Simulation summary

When Co1 Hf6 Si2 [P-62m] is calculated with r2SCAN, the average volume per atom is 18 Å³/atom.

We ran r2SCAN+rVV10 on PbFCl-type CeOBr and found that its electron mass m* in the basal (ab) plane is 1.6 m₀ and its effective electron mass in the c direction is 4.5 m₀.

We ran r2SCAN+rVV10 on InAlCl4 [Pnma] and found that its principal EFG component V_zz at the In site is -3.26 ×10²¹ V/m², its η of the EFG at In is 0.12, its absolute value of eQV_zz/h at the indium nucleus is 60.8 MHz, its max. NQR freq. (In) is 10.1 MHz, its principal EFG component V_zz at the Al site is -0.33 ×10²¹ V/m² and its η of the EFG at Al is 0.09.

When Ag8 Ga1 Mg2 [C2/m] is calculated with r2SCAN, the N_4d(E_F) of Ag in states/(eV·Ag atom) is 0.038, the N_4s(E_F) of Ga in states/(eV·Ga atom) is 0.083 and the N_4p(E_F) of Ga in states/(eV·Ga atom) is 0.60.